Computed values

At the r²SCAN level, a Zn atom (bonded to 4 O; 2.42 Å from the defect) (the lower in shift of 2 such) at an O vacancy holding two H (charge +2; as one H on metal and a hydroxyl; the missing O was bonded to 2 Ga and 1 Zn; nearest metals Ga at 1.8 Å, Zn at 1.9 Å, Ga at 2.4 Å, In at 2.8 Å and Zn at 3.6 Å) in amorphous InGaZnO4 quenched at 270 K/ps (remark: not checked against measurements; a learned potential made the glass; includes a lasting rearrangement of the glass; without the cell's charged background, about 0.2 eV higher per unit of positive charge; with the core hole its sign may differ) shows a Zn 1s binding energy shift in the initial-state approximation, relative to the Zn mean in the pristine film of 0.47 eV and an initial-state Zn 1s core-level binding energy shift relative to the same atom in the defect-free structure of 0.10 eV.
At the r²SCAN level, a Zn atom (bonded to 4 O; 3.43 Å from the defect) at an O vacancy holding one H (charge -1; as H on metal; the missing O was bonded to 3 In and 1 Zn; nearest metals In at 1.7 Å, Zn at 2.0 Å, Zn at 2.2 Å, Zn at 2.7 Å and Zn at 3.0 Å) in amorphous In-Zn oxide (In:Zn = 1:3) (remark: not checked against measurements; a learned potential made the glass; it may ionize in a larger cell; metals trap two of the electrons, and in HSE06 such forms are almost never as stable as charge +1; without the cell's charged background, about 0.2 eV higher per unit of positive charge; with the core hole its sign may differ) shows a Zn 1s binding energy shift in the initial-state approximation, relative to the Zn mean in the pristine film of -0.40 eV and an initial-state Zn 1s core-level binding energy shift relative to the same atom in the defect-free structure of -0.16 eV.
At the r²SCAN level, a Zn atom (bonded to 5 O; 3.05 Å from the defect) at an O vacancy (charge 0; the missing O was bonded to 2 Ga and 2 Zn; nearest metals Zn at 1.7 Å, Ga at 1.8 Å, Ga at 1.8 Å, Zn at 2.6 Å and Zn at 3.1 Å) in amorphous Ga-Zn oxide (Ga:Zn = 1:1) (remark: not checked against measurements; a learned potential made the glass; with the core hole its sign may differ) shows a Zn 1s binding energy shift in the initial-state approximation, relative to the Zn mean in the pristine film of 0.07 eV and an initial-state Zn 1s core-level binding energy shift relative to the same atom in the defect-free structure of 0.12 eV.
According to r²SCAN, a Zn atom (neighbours O at 2.00, 2.03 and 2.04 Å; H at 1.70 Å; nearest metal Zn at 3.08 Å; 1.7 Å from the defect) at an O vacancy holding two H (charge 0; as two H on metals; the missing O was bonded to 1 In and 3 Zn; nearest metals Zn at 1.9 Å, Zn at 2.1 Å, In at 2.1 Å, Zn at 2.8 Å and Zn at 3.3 Å) in amorphous In-Ga-Zn-O (In:Ga:Zn = 3:1:1) (remark: not checked against measurements; a learned potential made the glass; with the core hole its sign may differ) has a Zn 1s binding energy shift in the initial-state approximation, relative to the Zn mean in the pristine film of 0.61 eV and an initial-state Zn 1s core-level binding energy shift relative to the same atom in the defect-free structure of 0.51 eV.
At the r²SCAN level, a Zn atom (bonded to 3 O; 3.46 Å from the defect) at an O vacancy holding one H (charge +1; as H on metal; the missing O was bonded to 1 In, 1 Ga and 2 Zn; nearest metals In at 2.0 Å, Zn at 2.3 Å, Zn at 2.4 Å, Ga at 2.7 Å and Zn at 3.5 Å) in amorphous In-Ga-Zn-O (In:Ga:Zn = 1:1:2) (remark: not checked against measurements; a learned potential made the glass; includes a lasting rearrangement of the glass; without the cell's charged background, about 0.2 eV higher per unit of positive charge; with the core hole its sign may differ) shows a Zn 1s binding energy shift in the initial-state approximation, relative to the Zn mean in the pristine film of 0.55 eV and an initial-state Zn 1s core-level binding energy shift relative to the same atom in the defect-free structure of -0.31 eV.
According to r²SCAN, a Zn atom (bonded to 3 O; to 4 O without the defect; 2.36 Å from the defect) at an O vacancy holding one H (charge +1; as H on metal; the missing O was bonded to 4 Zn; nearest metals Zn at 1.9 Å, Zn at 2.1 Å, Zn at 2.4 Å, Zn at 2.8 Å and Zn at 2.9 Å) in amorphous In-Ga-Zn-O (In:Ga:Zn = 1:1:4) (remark: not checked against measurements; a learned potential made the glass; without the cell's charged background, about 0.2 eV higher per unit of positive charge; with the core hole its sign may differ) has a Zn 1s binding energy shift in the initial-state approximation, relative to the Zn mean in the pristine film of 0.69 eV and an initial-state Zn 1s core-level binding energy shift relative to the same atom in the defect-free structure of 0.66 eV.
According to r²SCAN, a Zn atom (bonded to 4 O; 3.31 Å from the defect) at interstitial H (charge +1; as a hydroxyl; nearest metals Zn at 2.3 Å, Ga at 2.4 Å, Zn at 2.7 Å, In at 2.8 Å and Ga at 2.9 Å) in amorphous In-Ga-Zn-O (In:Ga:Zn = 3:1:2) (remark: not checked against measurements; a learned potential made the glass; without the cell's charged background, about 0.2 eV higher per unit of positive charge; with the core hole its sign may differ) has a Zn 1s binding energy shift in the initial-state approximation, relative to the Zn mean in the pristine film of 0.00 eV and an initial-state Zn 1s core-level binding energy shift relative to the same atom in the defect-free structure of 0.04 eV.
At the r²SCAN level, a Zn atom (bonded to 3 O and 2 H; to 4 O without the defect; 1.83 Å from the defect) at an O vacancy holding two H (charge 0; as two H on metals; the missing O was bonded to 1 In and 3 Zn; nearest metals Zn at 1.9 Å, Zn at 1.9 Å, In at 2.1 Å, Zn at 2.2 Å and In at 3.6 Å) in amorphous In-Ga-Zn-O (In:Ga:Zn = 5:1:6) (remark: not checked against measurements; a learned potential made the glass; with the core hole its sign may differ) shows a Zn 1s binding energy shift in the initial-state approximation, relative to the Zn mean in the pristine film of 0.57 eV and an initial-state Zn 1s core-level binding energy shift relative to the same atom in the defect-free structure of 0.58 eV.
According to r²SCAN, a Zn atom (with a share of the trapped electrons; neighbours O at 2.02, 2.10 and 2.18 Å; nearest metal Zn at 2.57 Å; 1.58 Å from the defect) at an O vacancy (charge 0; the missing O was bonded to 2 In and 2 Zn; nearest metals Zn at 1.6 Å, Zn at 1.9 Å, In at 2.1 Å, In at 2.5 Å and Ga at 3.4 Å) in amorphous In-Ga-Zn-O (In:Ga:Zn = 2:1:1) (remark: not checked against measurements; a learned potential made the glass; with the core hole its sign may differ) has a Zn 1s binding energy shift in the initial-state approximation, relative to the Zn mean in the pristine film of 1.10 eV and an initial-state Zn 1s core-level binding energy shift relative to the same atom in the defect-free structure of 0.64 eV.
At the r²SCAN level, a Zn atom (neighbours O at 1.95, 2.00, 2.00 and 2.02 Å; nearest metal In at 3.08 Å) in amorphous In-Ga-Zn-O (In:Ga:Zn = 2:1:2) (pristine, quenched model 3) (remark: not checked against measurements; a learned potential made the glass) shows a Zn 1s binding energy shift in the initial-state approximation, relative to the Zn mean in the pristine film of 0.25 eV.
At the r²SCAN level, a Zn atom (bonded to 4 O; 3.51 Å from the defect) at interstitial H (charge -1; as a hydroxyl; nearest metals In at 2.6 Å, Zn at 2.6 Å, In at 2.6 Å, Zn at 2.7 Å and In at 2.9 Å) in indium zinc oxide (amorphous, 1 In per 1 Zn) (remark: not checked against measurements; a learned potential made the glass; it may ionize in a larger cell; metals trap two of the electrons, and in HSE06 such forms are almost never as stable as charge +1; without the cell's charged background, about 0.2 eV higher per unit of positive charge; with the core hole its sign may differ) shows a Zn 1s binding energy shift in the initial-state approximation, relative to the Zn mean in the pristine film of -0.06 eV and an initial-state Zn 1s core-level binding energy shift relative to the same atom in the defect-free structure of -0.05 eV.
At the r²SCAN level, a Zn atom (with a share of the trapped electrons; neighbours O at 1.96, 2.02 and 2.09 Å; nearest metal Zn at 2.55 Å; 1.59 Å from the defect) at an O vacancy (charge 0; the missing O was bonded to 1 Ga and 3 Zn; nearest metals Zn at 1.5 Å, Zn at 1.6 Å, Zn at 1.6 Å, Ga at 2.7 Å and In at 3.5 Å) in amorphous In-Ga-Zn-O (In:Ga:Zn = 1:2:1) (remark: not checked against measurements; a learned potential made the glass; with the core hole its sign may differ) shows a Zn 1s binding energy shift in the initial-state approximation, relative to the Zn mean in the pristine film of 0.60 eV and an initial-state Zn 1s core-level binding energy shift relative to the same atom in the defect-free structure of 0.84 eV.